Relaxed structures from a DFT study of an In vacancy near the interface of Al2O3 on As-terminated In0.5Ga0.5As(001)

They can include metastable forms and reference structures, such as a clean host or a free molecule. Learned potentials proposed many of the starting structures, and made any amorphous part.

A periodic cell (Al58As56Ga24H4In24O81), relaxed in r2SCAN:
247
Lattice="11.849 0 0 0 11.7451 0 -0.5169 -0.4714 31.2563" pbc="T T T"
As 0.939 0.754 0.21
As 7.942 2.085 0.222
As 4.181 4.755 0.234
As 8.079 7.789 0.271
H 5.296 5.778 0.39
As 10.798 5.041 0.548
As 0.869 6.72 0.587
As 3.483 9.404 0.649
As 9.598 9.733 0.636
In 0.043 2.794 1.548
In 5.798 8.794 1.588
Ga 2.68 11.526 1.607
Ga 8.537 0.064 1.734
In 5.736 3.019 1.688
Ga 8.978 6.071 1.892
Ga 2.744 5.771 1.972
In 11.694 8.73 1.957
As 4.139 1.361 3.021
As 10.119 1.459 3.088
As 7.432 4.467 3.117
As 4.247 7.27 3.243
As 7.284 10.241 3.224
As 1.458 4.18 3.305
As 1.436 10.226 3.343
As 10.154 7.359 3.553
Ga 8.734 2.886 4.585
In 5.682 -0.02 4.656
In 11.613 -0.034 4.686
Ga 2.879 2.772 4.687
In 5.775 5.771 4.723
Ga 2.835 8.709 4.709
In 11.747 5.698 4.79
Ga 8.669 8.825 4.8
As 7.356 1.422 6.086
As 1.453 1.36 6.152
As 4.203 4.254 6.17
As 10.055 4.281 6.175
As 1.48 7.239 6.18
As 7.322 7.289 6.196
As 4.161 10.213 6.168
As 10.072 10.252 6.215
Ga 2.787 -0.106 7.644
Ga 8.694 -0.03 7.617
In 11.702 2.832 7.624
Ga 2.823 5.748 7.61
Ga 8.705 5.802 7.623
In 11.689 8.712 7.629
In 5.792 2.82 7.661
In 5.74 8.753 7.675
As 4.172 1.35 9.114
As 10.085 1.379 9.085
As 1.44 4.318 9.083
As 7.355 4.338 9.111
As 4.153 7.217 9.083
As 10.072 7.252 9.098
As 1.433 10.173 9.112
As 7.362 10.234 9.102
Ga 2.801 2.844 10.543
Ga 8.742 2.861 10.534
In 5.774 -0.093 10.623
In 11.67 -0.097 10.563
In 11.646 5.745 10.558
In 5.721 5.774 10.594
Ga 2.785 8.655 10.552
Ga 8.713 8.75 10.569
As 1.404 1.418 11.997
As 7.388 1.444 12.031
As 1.383 7.205 12.014
As 7.327 7.264 12.016
As 4.198 10.081 11.998
As 10.095 4.245 12.056
As 4.143 4.274 12.069
As 10.097 10.197 12.056
Ga 2.804 -0.131 13.305
Ga 8.673 5.742 13.414
Ga 8.775 0.009 13.491
Ga 2.686 5.702 13.489
In -0.175 8.679 13.522
In -0.155 2.818 13.609
In 5.81 2.87 13.57
In 5.767 8.67 13.607
As 4.151 1.266 14.788
As 1.444 10.274 14.821
As 4.021 7.142 14.936
As 9.985 7.163 14.885
As 7.43 10.297 14.898
As 10.139 1.365 15.15
As 1.401 4.275 15.142
As 7.334 4.447 15.062
Ga 8.797 8.804 16.326
Ga 2.862 8.88 16.281
In 5.634 -0.183 16.373
Ga 2.794 2.545 16.404
Ga 8.708 2.95 16.472
In 11.537 5.8 16.495
In -0.081 -0.216 16.616
In 5.521 5.738 16.579
As 0.772 7.99 17.506
As 6.598 7.982 17.513
H 8.428 0.342 17.732
As 4.57 3.531 17.745
As 2.131 0.599 17.774
As 7.322 1.382 17.762
As 10.659 9.481 17.937
As 4.688 9.616 17.871
As 9.994 4.505 18.24
H 1.103 7.707 18.958
Al 3.006 3.928 19.434
O 9.593 -0.263 19.737
O 1.403 4.642 19.742
O 6.874 5.875 19.813
Al -0.168 3.726 19.855
Al 6.914 7.822 19.909
O -0.011 1.938 19.957
Al 8.63 5.691 19.967
Al 1.57 1.039 20.073
Al 7.449 1.732 20.194
O 6.936 9.59 20.198
O 4.5 0.328 20.316
O 8.77 7.462 20.402
Al 10.393 1.03 20.491
O 9.126 2.317 20.508
Al 8.322 10.649 20.518
O 2.736 2.474 20.635
O 3.815 5.136 20.562
Al 5.61 10.794 20.607
O 6.069 2.774 20.704
Al 4.477 1.933 20.78
O 7.111 0.148 20.934
Al 5.47 5.722 20.867
Al 2.124 5.812 21.038
O 5.446 7.489 21.077
O 1.149 -0.142 21.273
O 2.629 7.49 21.403
O 11.136 3.85 21.577
O 8.734 4.943 21.597
O 0.379 6.371 21.586
Al 9.852 8.22 21.656
O -0.302 8.874 21.838
O 9.131 9.844 21.872
Al 9.328 3.306 22
Al 4.136 8.286 22.009
O 4.721 10.003 22
O 10.495 0.715 22.27
O 6.235 5.108 22.397
Al 1.079 7.827 22.387
Al 0.666 10.379 22.364
O 4.391 2.629 22.505
Al 6.162 3.311 22.455
O 1.966 4.728 22.496
O 7.781 2.53 22.621
Al 0.169 4.975 22.619
Al 2.693 3.172 22.78
Al 7.921 5.889 22.914
O 9.311 7.136 22.991
O 1.933 9.363 23.04
Al 9.741 10.823 23.209
Al 11.392 1.809 23.349
O 1.223 2.377 23.341
Al 4.78 10.934 23.565
O 5.88 0.707 23.708
O 10.085 2.974 23.656
O 4.104 7.682 23.713
O 11.42 10.717 23.808
O 8.463 -0.007 23.977
Al 7.459 1.447 23.983
O 3.522 0.464 24.106
O 1.229 7.252 24.08
O 7.104 7.064 24.194
O 6.108 3.11 24.301
O 11.438 5.139 24.31
Al 4.625 1.889 24.419
O 8.303 4.835 24.375
O 6.127 9.969 24.353
O 9.061 9.419 24.527
O 3.214 3.263 24.618
Al 8.82 7.696 24.623
Al 2.575 8.512 24.578
Al 5.414 7.169 24.769
O 3.758 9.92 24.85
Al 9.95 4.27 24.875
Al 7.707 10.427 24.939
O -0.096 1.379 25.051
Al 6.679 4.578 25.1
Al 1.488 2.368 25.247
O 5.14 5.461 25.237
Al 0.828 6.035 25.322
Al -0.137 -0.331 25.402
Al 3.006 -0.344 25.666
O 7.901 1.62 25.775
Al 3.632 4.593 25.784
O 2.484 5.849 25.926
O 1.343 10.684 25.941
O 9.545 6.939 25.981
Al 5.313 9.823 25.98
O 4.95 1.865 26.229
O 2.438 1.259 26.274
O 0.948 3.657 26.276
O 5.362 8.066 26.309
O 2.214 8.36 26.334
O 9.851 3.405 26.406
O 10.288 -0.063 26.461
Al 9.546 1.592 26.54
O 7.089 10.29 26.576
Al 6.552 2.262 26.737
O 6.813 4.03 26.741
O 0.288 6.627 26.902
O 4.388 11.063 26.876
Al 10.609 7.451 27.256
O 11.133 9.163 27.31
Al 1.134 9.476 27.347
O 3.646 3.805 27.387
Al 3.496 2.013 27.506
Al 2.114 6.863 27.542
Al 1.056 3.69 28.026
Al 5.223 7.59 28.04
Al 10.603 10.753 27.989
Al 9.653 3.637 28.215
O 3.868 6.497 28.24
Al 7.628 10.039 28.249
O 9.386 1.867 28.315
O 6.901 1.997 28.411
Al 6.749 4.748 28.353
O 6.577 6.489 28.419
O 8.223 8.464 28.401
O 0.437 11.096 28.37
O 1.839 2.129 28.598
Al 4.724 11.194 28.636
O 11.276 4.104 28.715
O 1.822 5.183 28.665
O 1.776 8.398 28.68
O 9.029 11.077 28.722
O 8.447 4.801 28.79
O 4.71 9.129 28.783
O 4.434 1.308 28.883
Al 3.628 4.841 28.923
O 10.18 6.756 28.866
O 6.513 11.187 29.016
Al 8.311 6.867 29.084
Al 8.008 0.79 29.192
O 5.418 4.038 29.245
O 2.953 11.007 29.169
Al 1.539 0.444 29.307
Al 3.06 9.241 29.575
Al 5.664 2.297 29.686
Al 11.225 5.587 29.726
H 9.527 9.425 30.465

A periodic cell (Al116As112Ga48H8In47O162, charge +1), relaxed in HSE06:
493
Lattice="11.849 11.7451 0 -11.849 11.7451 0 -0.5169 -0.4714 31.2563" pbc="T T T"
As 4.117 4.704 0.17
As 0.945 12.475 0.218
As -3.895 13.817 0.247
As 7.975 13.824 0.23
As 4.157 16.483 0.196
As -3.741 7.785 0.251
As -3.712 19.476 0.262
H 5.196 5.754 0.386
As -10.924 12.527 0.388
As -1.203 16.563 0.378
H 5.25 17.524 0.388
As 0.664 18.226 0.47
As 0.391 6.301 0.581
As -8.423 9.339 0.647
As 3.49 9.395 0.634
As -2.208 9.7 0.647
As 9.639 9.668 0.621
As -0.126 2.739 1.499
In 5.809 8.722 1.536
In -0.049 14.49 1.545
In -6.113 8.76 1.624
Ga 2.694 11.515 1.602
In -6.125 14.7 1.644
In 5.727 14.699 1.615
Ga 2.491 5.74 1.736
In 0.02 8.61 1.687
Ga -9.156 11.45 1.697
Ga -3.31 11.746 1.746
Ga 8.589 11.755 1.674
Ga 2.614 17.451 1.891
Ga -2.84 17.657 1.856
In -0.142 20.314 1.887
Ga -3.121 6.258 2.093
As -7.695 13.046 3.011
As 4.154 13.088 3.005
As 10.25 13.132 3.049
As 1.336 3.979 3.144
As -4.448 4.4 3.093
As 4.134 7.15 3.1
As -1.759 13.135 3.105
As -4.475 16.148 3.103
As -4.58 10.174 3.218
As 7.302 10.197 3.171
As 4.188 18.91 3.19
As 1.408 10.147 3.263
As 1.418 15.846 3.281
As 1.413 21.817 3.322
As -1.586 7.41 3.498
As -1.705 19.009 3.508
In 5.679 5.721 4.642
Ga 2.813 8.628 4.622
In -0.252 11.607 4.64
In 5.686 11.66 4.609
Ga -9.052 14.403 4.636
Ga -3.159 14.571 4.579
Ga 8.792 14.594 4.559
In -0.139 5.588 4.687
In 11.652 11.573 4.692
In -6.175 11.654 4.659
Ga 2.861 14.471 4.676
In 5.725 17.459 4.711
Ga 2.818 20.346 4.717
Ga 8.654 8.741 4.753
Ga -3.174 8.756 4.801
In -0.123 17.37 4.766
As 7.376 13.102 6.019
As 4.126 4.19 6.092
As 1.449 7.138 6.091
As 7.266 7.21 6.126
As -7.71 10.145 6.149
As 4.142 10.147 6.097
As 1.429 13.023 6.104
As -4.524 13.102 6.084
As -1.793 4.244 6.163
As -4.551 7.219 6.166
As -1.791 10.201 6.211
As 10.045 10.175 6.188
As -10.417 13.006 6.153
As 4.188 15.941 6.167
As -1.82 15.97 6.153
As 1.451 18.895 6.182
In -0.158 2.768 7.603
Ga 2.786 5.689 7.577
Ga -3.166 5.754 7.625
In -0.165 8.626 7.571
In 5.719 8.699 7.615
Ga 2.779 11.575 7.608
Ga -3.174 11.663 7.624
Ga 8.686 11.656 7.601
In -6.117 14.522 7.608
In -0.163 14.509 7.578
In 5.807 14.501 7.617
Ga 2.805 17.432 7.627
Ga -3.186 17.492 7.592
In -0.18 20.393 7.611
In -6.121 8.697 7.651
Ga -9.07 11.564 7.663
As 4.132 7.174 9.037
As -4.511 4.275 9.095
As 1.413 4.261 9.065
As -1.785 7.209 9.08
As -10.444 10.103 9.11
As 1.414 10.101 9.067
As -4.511 10.173 9.09
As 7.331 10.172 9.064
As 4.171 13.044 9.072
As -7.693 13.053 9.104
As -1.773 13.084 9.069
As 10.074 13.077 9.067
As -4.543 16.024 9.072
As 1.408 15.989 9.066
As -1.809 18.945 9.072
As 4.145 18.92 9.074
Ga -3.118 2.811 10.536
Ga 2.781 2.802 10.545
In -0.218 5.699 10.542
Ga 2.772 8.608 10.534
In -0.184 11.592 10.527
Ga 2.794 14.534 10.528
Ga -3.136 14.564 10.517
In -0.224 17.441 10.529
In -0.192 -0.143 10.551
In 5.695 5.734 10.557
Ga -3.146 8.705 10.566
Ga 8.691 8.705 10.554
In -6.089 11.607 10.604
In 5.76 11.601 10.59
In 5.71 17.47 10.575
Ga 2.773 20.351 10.561
As -1.764 4.21 12.05
As -4.543 7.217 12.004
As 1.368 7.159 12.001
As 4.183 10.049 11.981
As -7.664 10.052 11.994
As -1.761 10.166 12.042
As 10.075 10.161 12.041
As -10.468 13.119 11.992
As -4.483 13.141 12.017
As 1.388 13.108 11.976
As 7.365 13.134 12.016
As -1.774 15.956 12.036
As 1.361 18.893 12.004
As -4.555 18.964 11.994
As 4.129 4.249 12.056
As 4.132 15.981 12.053
Ga -9.056 11.588 13.316
Ga 2.796 11.585 13.309
Ga -3.191 5.707 13.414
Ga -3.198 17.452 13.403
Ga 2.675 5.67 13.498
In -0.181 8.651 13.5
Ga -3.086 11.723 13.491
Ga 8.759 11.719 13.493
In -6.056 14.58 13.547
In 5.796 14.575 13.549
Ga 2.676 17.404 13.495
In -0.188 20.392 13.495
In -0.164 2.786 13.604
In -6.095 8.637 13.589
In 5.75 8.639 13.583
In -0.167 14.526 13.583
As -10.429 10.237 14.813
As 1.425 10.243 14.818
As -7.706 12.997 14.797
As 4.144 12.993 14.797
As -1.872 7.145 14.867
As 4.012 7.131 14.935
As -4.446 10.263 14.891
As 7.4 10.26 14.891
As -1.879 18.887 14.862
As 4.015 18.866 14.933
As -4.544 16.158 15.05
As -1.714 1.336 15.145
As 1.386 4.241 15.144
As -4.541 4.409 15.053
As -1.714 13.085 15.142
As 1.382 15.977 15.135
Ga -3.066 8.776 16.31
Ga 8.78 8.771 16.309
Ga -9.002 8.86 16.28
Ga 2.847 8.865 16.289
In -6.225 11.543 16.372
In 5.626 11.541 16.373
Ga -9.063 14.27 16.426
Ga 2.782 14.267 16.423
Ga -3.144 2.932 16.468
In -0.324 5.79 16.48
Ga -3.151 14.677 16.466
In -0.328 17.53 16.472
In 5.511 5.723 16.567
In -11.931 11.507 16.61
In -0.083 11.514 16.61
In 5.517 17.466 16.573
As -5.275 7.977 17.514
As 0.737 7.987 17.494
As 6.574 7.973 17.512
As 0.737 19.725 17.488
H -3.423 12.079 17.744
H 8.432 12.074 17.734
As -9.723 12.31 17.784
As 2.126 12.316 17.789
As -4.535 13.112 17.767
As 7.322 13.109 17.761
As -7.275 15.266 17.76
As 4.568 15.261 17.767
As -1.207 9.471 17.913
As -7.169 9.595 17.861
As 4.687 9.595 17.868
As -1.207 21.208 17.911
As -1.857 4.514 18.25
As -1.859 16.258 18.247
H 1.054 7.689 18.945
H 1.054 19.422 18.937
Al 3.017 3.952 19.449
Al 3.009 15.711 19.448
O -2.251 11.514 19.748
O 9.607 11.513 19.744
O 1.416 4.666 19.759
O -4.968 5.913 19.834
O 1.409 16.418 19.764
O -4.966 17.651 19.832
Al -0.158 3.75 19.864
Al -4.936 7.855 19.912
Al 6.92 7.851 19.907
Al -0.167 15.502 19.869
O 0 1.963 19.971
Al -3.212 5.725 19.976
O -0.011 13.715 19.966
Al -3.212 17.463 19.976
Al -10.276 12.795 20.08
Al 1.562 12.806 20.081
O -4.913 9.626 20.201
O 6.947 9.624 20.188
Al -4.395 13.494 20.196
Al 7.472 13.493 20.187
O -7.335 12.096 20.337
O 4.531 12.113 20.311
O -3.076 7.499 20.407
O -3.071 19.237 20.401
Al -1.444 1.056 20.504
O -2.711 2.34 20.525
Al -3.521 10.682 20.522
Al 8.336 10.678 20.515
Al -1.455 12.806 20.504
O -2.728 14.087 20.529
O 3.828 5.168 20.569
Al -6.223 10.829 20.645
Al 5.631 10.832 20.613
O 3.824 16.921 20.567
O -9.101 14.241 20.654
O 2.75 14.255 20.671
O -5.765 14.536 20.727
O 6.112 14.549 20.71
Al -7.359 13.704 20.788
Al 4.513 13.725 20.751
Al -6.371 5.759 20.883
Al 5.479 5.756 20.88
O 7.131 11.918 20.947
Al 2.141 5.844 21.046
O -4.727 11.92 20.959
O -6.396 7.523 21.099
O 5.459 7.522 21.09
Al 2.134 17.595 21.055
O -10.713 11.624 21.288
O 1.121 11.638 21.284
O 2.641 7.528 21.402
O 2.636 19.271 21.429
O -0.696 3.874 21.59
O -3.099 4.971 21.605
O 0.402 6.395 21.598
O -0.7 15.613 21.598
O -3.105 16.709 21.605
O 0.394 18.135 21.616
Al -2.014 8.262 21.667
Al -2.009 19.997 21.664
O -0.313 8.897 21.845
O -2.72 9.889 21.887
O 9.138 9.882 21.877
O -0.308 20.633 21.862
Al -2.505 3.335 22.011
Al -7.704 8.324 22.026
Al 4.148 8.331 22.003
O -7.116 10.042 22.038
O 4.739 10.049 22.009
Al -2.517 15.073 22.021
O -1.346 0.743 22.284
O -1.355 12.498 22.284
O -5.599 5.137 22.408
Al 1.088 7.867 22.37
Al -11.199 10.4 22.373
Al 0.635 10.412 22.367
O -5.607 16.878 22.411
Al 1.081 19.594 22.411
O 1.992 4.766 22.506
O -7.447 14.402 22.522
O 4.432 14.409 22.497
Al -5.677 15.078 22.473
Al 6.192 15.081 22.461
O 1.998 16.511 22.505
Al 0.196 4.995 22.624
Al 0.199 16.729 22.638
O -4.06 14.308 22.66
O 7.806 14.307 22.65
Al 2.722 14.94 22.706
Al 2.707 3.204 22.769
Al -3.919 5.904 22.92
Al -3.922 17.641 22.919
O -2.577 7.181 22.995
O 1.928 9.415 23.018
O -2.583 18.918 22.987
O -9.926 9.397 23.054
Al -2.124 10.867 23.229
Al 9.741 10.856 23.219
Al -0.434 1.845 23.338
O 1.237 2.428 23.334
Al -0.428 13.604 23.325
O 1.249 14.181 23.294
Al -7.066 10.982 23.602
Al 4.799 10.989 23.571
O -1.737 3.009 23.668
O -7.743 7.73 23.736
O 4.103 7.736 23.711
O -1.746 14.749 23.674
O -0.448 10.741 23.824
O -5.966 12.499 23.766
O 5.903 12.5 23.755
O -0.436 22.479 23.829
O -3.389 11.776 24.026
O 8.479 11.77 24.018
Al -4.384 13.235 24.024
Al 7.484 13.231 24.012
O 1.243 7.317 24.069
O -8.318 12.262 24.145
O 3.548 12.271 24.11
O 1.242 19.031 24.109
O -4.763 7.047 24.247
O -0.39 5.18 24.317
O -5.741 14.908 24.325
O 6.132 14.908 24.319
O -0.398 16.913 24.325
O -4.764 18.784 24.251
O -3.518 4.866 24.384
O -5.732 10.014 24.394
O 6.13 10.011 24.364
Al -7.22 13.692 24.449
Al 4.646 13.698 24.427
O -3.529 16.604 24.384
Al 2.58 8.587 24.545
O -2.815 9.447 24.533
O 9.046 9.438 24.521
O 3.207 3.301 24.636
Al -3.054 7.726 24.63
Al -9.268 8.562 24.573
O 3.234 15.048 24.603
Al -3.044 19.462 24.624
Al -6.456 7.188 24.8
Al 5.383 7.191 24.78
O 3.764 9.981 24.84
Al -1.877 4.298 24.885
O -8.095 9.973 24.875
Al 7.71 10.449 24.95
Al -1.888 16.038 24.894
O -0.051 1.4 25.023
Al -4.149 10.457 24.97
O -0.009 13.16 25
Al -5.156 4.648 25.102
Al -5.176 16.401 25.093
Al 1.509 2.393 25.241
Al 1.546 14.15 25.187
O 5.097 5.488 25.262
Al 0.82 6.124 25.3
O 5.122 17.226 25.275
Al 0.832 17.805 25.34
Al -11.98 11.456 25.407
Al -0.124 11.48 25.395
Al -8.833 11.454 25.698
Al 3.025 11.46 25.659
Al 3.594 4.619 25.814
O -3.957 13.423 25.814
O 7.918 13.418 25.801
Al 3.607 16.357 25.799
O 2.456 5.89 25.94
O 1.358 10.752 25.932
O -2.298 6.997 25.98
Al -6.541 9.85 26.013
Al 5.316 9.852 25.98
O -10.504 10.76 25.995
O 2.5 17.658 25.952
O -2.258 18.735 25.956
O 1.013 15.456 26.217
O 0.948 3.649 26.301
O -6.514 8.09 26.335
O 5.318 8.096 26.31
O 2.225 8.44 26.302
O -9.4 13.051 26.309
O 2.468 13.059 26.268
O -6.918 13.725 26.273
O 4.953 13.731 26.255
O 2.225 20.188 26.329
O -1.975 3.462 26.437
O -1.984 15.205 26.446
O -1.52 11.81 26.48
O 10.337 11.777 26.506
Al -2.301 1.661 26.584
O -4.75 10.261 26.609
O 7.109 10.253 26.587
Al -2.332 13.425 26.605
Al 6.571 14.091 26.74
O -5.037 15.863 26.743
O -4.992 4.108 26.753
Al -5.302 14.102 26.754
O 0.299 6.726 26.882
O -7.449 11.108 26.906
O 4.42 11.12 26.863
O 0.314 18.44 26.931
Al -1.243 7.549 27.237
Al -1.247 19.298 27.242
O -0.711 9.255 27.269
Al 1.135 9.561 27.33
O -0.685 20.996 27.292
O 3.524 15.6 27.444
Al 1.145 21.292 27.367
O 3.508 3.863 27.457
Al 2.134 6.989 27.464
Al -8.359 13.796 27.546
Al 3.511 13.781 27.521
Al 2.174 18.733 27.476
Al 1.063 3.656 28.032
Al 5.195 7.621 28.041
Al -1.226 10.834 27.98
Al 10.633 10.821 28.013
Al 1.125 15.407 27.958
Al -6.614 7.614 28.067
O 3.819 6.532 28.242
Al 7.69 10.019 28.248
O -2.467 1.932 28.35
Al -2.156 3.704 28.257
Al -4.176 10.041 28.273
Al -2.15 15.469 28.3
Al -5.092 16.609 28.339
O 3.859 18.274 28.263
Al -5.068 4.823 28.364
O -5.23 6.559 28.437
O 6.583 6.596 28.426
O -3.497 8.485 28.444
O 8.407 8.471 28.377
O 0.461 11.133 28.366
O -2.475 13.696 28.374
O -4.955 13.786 28.42
O 6.905 13.774 28.41
O -11.398 11.121 28.482
O 1.776 8.456 28.645
Al 4.752 11.215 28.626
O 1.859 13.879 28.6
O 1.837 2.134 28.664
O 1.655 5.293 28.717
O -2.806 11.134 28.704
O 9.049 11.113 28.723
Al -7.099 11.248 28.662
O -0.48 15.859 28.654
O -3.383 16.675 28.743
O 1.709 17.03 28.698
O 1.804 20.193 28.672
O -0.537 4.095 28.783
O -3.367 4.872 28.834
O -1.518 6.752 28.822
O -7.127 9.153 28.805
O 4.703 9.165 28.771
O -1.502 18.509 28.829
O -7.403 13.102 28.909
O 4.457 13.079 28.89
Al 3.606 4.897 28.967
O -5.31 11.199 29.024
O 6.549 11.18 28.997
Al 3.627 16.633 28.961
Al -3.399 6.856 29.082
Al -3.405 18.61 29.087
O 2.976 11.044 29.161
O -8.865 11.055 29.244
Al 7.996 12.549 29.179
Al -3.851 12.575 29.196
O 5.435 15.832 29.215
O -6.417 15.859 29.213
Al 1.554 12.207 29.329
Al -0.066 17.489 29.301
Al -0.086 5.743 29.425
Al -10.299 12.222 29.402
Al -8.765 9.28 29.596
Al 3.058 9.287 29.57
Al -6.179 14.121 29.689
Al 5.674 14.09 29.674
H -2.433 9.462 30.448
H -2.307 21.133 30.446
